First-principles data

Task: estimate the DFT (PBEsol) result for KNaPb2Br6 in R3.
Answer: mean electronic dielectric constant ε∞ 4.253, static refractive index n(0) averaged over directions 2.062 and ne − no 0.016

Q: What does DFT (PBEsol) give for tetragonal AuZn2Y2Ca in I4mm?
A: The formation energy is -0.48 eV/atom.

Task: estimate the rVV10 result for orthorhombic V2BC in Amm2.
Answer: density of states N(E) averaged over approximately EF ± 0.2 eV 0.538 states/eV per atom and average vF 3.731 10⁵ m/s

Q: What does DFT (r2SCAN) give for PdSnBi2 in Cmmm (remark: doubtful)?
A: The average vF is 8.518 10⁵ m/s.

Task: estimate the WC result for rhombohedral PbRu2Cr in R-3m (on the lattice of CrRu2Sn).
Answer: total magnetic moment per atom 0.00 μB per atom

Task: estimate the hybrid DFT (HSE06) result for tetragonal Zn3Be2S4Se in I-4m2 (+1.2% shear strain between [100] and [001]).
Answer: theoretical energy gap 3.86 eV

Task: estimate the DFT-LDA result for Al5As4Sb in Imm2.
Answer: electron band mass 0.36 mₑ

Q: What does DFT-LDA give for orthorhombic ordered PbSe0.8Te0.2 in Immm (remark: doubtful: the gap is so narrow that the bands may be crossed or inverted)?
A: The theoretical energy gap is 0.10 eV.

Q: What does DFT (r2SCAN) give for cubic SiN2 in Pa-3 (+1.2% biaxial strain in the (001) plane)?
A: The lowest optical phonon frequency at Γ (imaginary shown as negative) is 407.3 cm-1, the mean electronic dielectric constant ε∞ is 5.261 and the static refractive index n(0) averaged over directions is 2.294.

Task: estimate the DFT-LDA result for double perovskite AlLiK2H6 (at 4.5 GPa).
Answer: volume per atom 9.8 A^3/atom

Q: What does DFT (PBEsol) give for tetragonal AlKS2 in I-4m2?
A: The lowest optical phonon frequency at Γ (imaginary shown as negative) is 109.7 cm-1, the mean electronic dielectric constant ε∞ is 4.372, the orientation-averaged phonon thermal conductivity at room temperature is 5.435 W/mK, the lattice thermal conductivity κ⊥ (normal to c) at room temperature is 6.973 W/mK, the lattice thermal conductivity parallel to c (300 K) is 2.358 W/mK and the mean phonon thermal conductivity κph at room temperature, excluding phonon-isotope scattering is 5.507 W/mK.

Task: estimate the SCAN result for NbFe4 in I4/mmm.
Answer: total magnetic moment per atom 1.75 μB per atom

Q: What does r2SCAN+SOC give for hexagonal VO in P-62m?
A: The density of states N(E) averaged over approximately EF ± 0.2 eV is 0.765 states/eV per atom, the largest single-site spin moment (m_max) is 1.223 μB and the highest atom-resolved orbital moment mL in absolute value is 0.034 μB.

Task: estimate the optB88-vdW result for cubic Rh3ZrB in Pm-3m.
Answer: volume per atom 14.3 A^3/atom

Task: estimate the TM result for spinel Ti2MgO4.
Answer: density of states N(E) averaged over approximately EF ± 0.4 eV 0.593 states/eV per atom

Q: What does N12 give for rhombohedral InAg2NaCl6 in R3?
A: The mean electronic dielectric constant ε∞ is 3.409 and the static refractive index n(0) averaged over directions is 1.847.